Calculated properties

[PET-OMat-S (machine-learned potential)] Ti4Ir7Ge6 (space group Im-3m): VRH shear modulus G = 85.55 GPa, E_Hill = 223.9 GPa, elastic tensor component C11 = 325.1 GPa, elastic tensor component C12 = 130.3 GPa, elastic tensor component C44 = 78.47 GPa, isotropic Poisson ratio (VRH) = 0.309
[optB88-vdW] ordered YAlGe₀.₅Si₀.₅ (space group Amm2), at 4 GPa: average DOS within approximately ±0.2 eV of the Fermi level = 0.271 states/eV per atom
[PBE+D3(BJ)] ordered In₀.₂₅Ga₀.₇₅Se (space group P3m1): calculated density = 5.171 g/cm^3, average nearest-neighbor distance ⟨d_NN⟩ = 2.514 Å, lattice constant a = 3.829 Å, c = 16.18 Å, average Se-site bond length (3 nearest neighbors) = 2.525 Å
[GGA-PBEsol] BaPtGe (space group P6̄m2), on the lattice of BaPtSb: calculated band-gap energy = 0.00 eV
[rev-vdW-DF2] ordered GeS₀.₂₅Se₀.₅Te₀.₂₅ (space group Pm), -1% biaxial strain in the (001) plane: directional harmonic mean hole mass ⟨1/m_h*⟩⁻¹ = 0.270 mₑ, E(ε) − E(0) = 1.552 meV atom⁻¹, mean in-plane stress (negative in compression) = -0.953 GPa
[r²SCAN] ordered TaWGe₁.₅Si₂.₅ (space group Pm), +3.6% uniaxial strain along [001]: atomic volume = 14.9 Å³ per atom
[DFT-LDA] TaNb2W3 (space group Pm): average DOS within approximately ±0.4 eV of the Fermi level = 0.694 states/eV per atom
[GGA-PBE] Mg2TiSiO6 (space group R3): lattice constant a = 4.962 Å, c = 13.71 Å, calculated density = 3.760 g/cm^3, average nearest-neighbor distance ⟨d_NN⟩ = 1.872 Å, minimum distance from Mg to its nearest neighbors = 2.041 Å, longest Mg–neighbour distance in the first coordination sphere = 2.195 Å